First-principles data

Crystal & Symmetry & Theory & Result \\
\hline
GaCrSe3 & Pnma & r2SCAN & elastic tensor component C44 19.1 GPa; elastic tensor component C55 28.7 GPa; elastic tensor component C66 18.8 GPa \\
V2MoZn & Cmmm & r2SCAN & formation energy -0.04 eV atom⁻¹ \\
C12H12N2O8S & P-1 & r2SCAN & Eg (r2SCAN, no SOC) 2.95 eV \\
Y3Sc3NiTe2 & P-62m & r2SCAN & total ms (with SOC) 0.60 μB per formula unit \\
BaGa2TeO6 & C2/c & r2SCAN & average Bader volume of Ba 23.2 Å^3; average Bader volume of Ga 9.3 Å^3; average Bader volume of Te 17.7 Å^3; average Bader volume of O 16.1 Å^3 \\
K2Hg2CdSe4 & C2/m & r2SCAN+rVV10 & average QTAIM charge of K 0.82 e; average QTAIM charge of Hg 0.35 e; average QTAIM charge of Cd 0.86 e; average QTAIM charge of Se -0.80 e \\
ThIBr & P21/m & r2SCAN+rVV10 & average QTAIM charge of Th 1.34 e; average QTAIM charge of I -0.63 e; average QTAIM charge of Br -0.71 e \\
Sr4MgIn & P4/mmm & r2SCAN & ħω_p 2.97 eV; root-mean-square Fermi velocity 5.20 ×10⁵ m/s; interconnect figure of merit ρλ 31.2 ×10⁻¹⁶ Ω m²; minimum plasma energy ħω_p 1.88 eV; maximum Drude plasma frequency 3.39 eV; best-axis ρλ 24.8 ×10⁻¹⁶ Ω m² \\